Formula	Case	Method	Remark	Axial hyperfine parameter b of ⁹¹Zr (defined by A∥ = a + 2b) [MHz]
monoclinic zirconia	N atom occupying an O lattice site adjacent to a Nb atom occupying a Zr lattice site ($\mathrm{N_{O}}$–$\mathrm{Nb_{Zr}}$), charge +1, spin 1/2, on the O site with 3 Zr at a mean 2.09 Å, about C1 symmetry, nucleus: Zr with 6 O at 2.03 to 2.27 Å and 1 N at 2.25 Å, 2.25 Å from the atom with the most spin	PBEsol on HSE06 geometries	hardly checked against measurements for such a metal; this charge is never the stable one; the isotropic part lacks core polarization	0.33